## Na3In3SeS5 in P31m
evGW0@r2SCAN results
computed energy band gap: 3.14 eV

## Fe2Pd2Al in R-3m, in the Fe2Co2Al lattice
DFT (r2SCAN) results
average nearest-neighbor distance: 2.425 angstrom
⟨d⟩ from the Pd site to its 8 NNs: 2.501 angstrom

## GeSc2STe3 in R3m, under biaxial strain of -1% in the (0001) plane
rev-vdW-DF2 results
DOS within ~0.2 eV of E_F: 0.267 states/eV per atom

## LuGe2NbO8 in I-4
DFT (PBEsol) results
directionally averaged long-wavelength refractive index: 2.318
signed birefringence (n_ε − n_ω): -0.110

## CsHgInCl6 in P312
DFT (LDA) results
Voigt–Reuss–Hill shear modulus: 5.22 GPa
Hill-averaged Young's modulus: 14.38 GPa
c11: 33.38 GPa
c12: 21.58 GPa
c13: 16.21 GPa

## InSiS3 in P-31m
PET-MAD-S 1.6+D3(BJ) (machine-learned potential) results
atomic volume: 21.6 A^3/atom

## ZrO2 in Pca2_1, under biaxial strain of -0.5% in the (010) plane
DFT (r2SCAN) results
strain energy E_s: 0.704 meV atom⁻¹
mean biaxial stress (tension positive): -1.975 GPa

## Zn5S2Te3 in Imm2
DFT (r2SCAN) results
formation enthalpy: -0.69 eV/atom

## Zr3MoSi2 in Cmmm
PET-OMAD-S (machine-learned potential) results
remark: without LO-TO splitting
highest-frequency Γ mode without LO–TO splitting: 346 cm^-1

## Ir4Ni in R-3m, under biaxial strain of -2% in the (0001) plane
DFT (r2SCAN) results
atomic volume: 13.2 A^3/atom

## SrBa3S4 in P4/mmm
revTPSS results
remark: doubtful
average electron effective mass: 0.44 m0

## Cs2RbWO3F3 in R3
PET-OMat-S (machine-learned potential) results
remark: doubtful: the cells may differ in a second way, such as a distortion that only some of them made, so their differences needn't come from the stated change
atomic volume: 21.3 A^3/atom

## Ni2Cu3 in C2/m
r2SCAN+rVV10 results
DOS within ~0.2 eV of E_F: 0.729 states/eV per atom

## Sn2NbTe2 in I4/mmm
vdW-DF2 results
formation enthalpy: 0.22 eV/atom

## WSTe in R3m
optB88-vdW results
computed direct band gap: 1.447 eV

## SnMoS4 in Amm2
optB88-vdW results
formation enthalpy: -0.48 eV/atom